At the MACE-MPA-0 (machine-learned potential) level, Ti3LaB (Pm-3m) shows a lowest optical-branch frequency at the BZ center (negative for an imaginary mode) of -102.5 cm-1.
According to PET-OMat-S+D3(BJ) (machine-learned potential), ordered In₀.₂₅Ga₀.₇₅Se₀.₇₅S₀.₂₅ (P3m1) has a lowest optical-branch frequency at the BZ center (negative for an imaginary mode) of 21.00 cm-1.
According to PET-OMAD-S (machine-learned potential), Ge₂Sn (P3̄m1) has a lowest optical-branch frequency at the BZ center (negative for an imaginary mode) of 38.30 cm-1.
According to vdW-DF, ordered In₀.₅Ga₀.₅Sb (P3m1) has a lowest optical-branch frequency at the BZ center (negative for an imaginary mode) of 34.30 cm-1.
At the MACE-MPA-0 (machine-learned potential) level, TaW₂ (Fmmm) ((001) biaxial strain, ε = +1.2%) shows a lowest optical-branch frequency at the BZ center (negative for an imaginary mode) of 114.5 cm-1.
According to PET-MAD-S 1.6 (machine-learned potential), β-AuCd ((001) biaxial strain, ε = +1.6%) has a lowest optical-branch frequency at the BZ center (negative for an imaginary mode) of 106.5 cm-1.
At the SevenNet-0 (machine-learned potential) level, CTi₂O₆ (C222) shows a lowest optical-branch frequency at the BZ center (negative for an imaginary mode) of 21.91 cm-1.
At the MACE-MPA-0 (machine-learned potential) level, InNbO2 (R-3m) shows a lowest optical-branch frequency at the BZ center (negative for an imaginary mode) of -33.41 cm-1.
According to PBEsol, NbVN2 (P-6) has a lowest optical-branch frequency at the BZ center (negative for an imaginary mode) of 239.1 cm-1.
At the PBEsol level, Al4PSb2As (Pmm2) (at 2 GPa) shows a lowest optical-branch frequency at the BZ center (negative for an imaginary mode) of 57.56 cm-1.
According to PBEsol, ordered In₁.₅Al₀.₅O₃ (R3) ((0001) biaxial strain, ε = -1.2%) has a lowest optical-branch frequency at the BZ center (negative for an imaginary mode) of 133.5 cm-1.
At the PET-OMAD-S (machine-learned potential) level, ordered InAs₀.₂₅Sb₀.₇₅ (P4̄m2) (under 2 GPa) shows a lowest optical-branch frequency at the BZ center (negative for an imaginary mode) of 35.01 cm-1.